Calculated properties

crystal	system	method	remark	¹⁷O C_Q [MHz]
amorphous InGaO_x (In/Ga = 1/1)	O atom (bonded to 3 In and 1 Ga at 2.01 to 2.29 Å), defect-free, quenched sample 8	HSE06 on r2SCAN geometries	such values missed their lab check; a learned potential made the glass	-2.97